Calculated properties

rev-vdW-DF2 run on WSBr4 [P-1], at 1 GPa (remark: doubtful) finished: directional harmonic mean hole mass ⟨1/mh*⟩⁻¹ = 1.326 m_e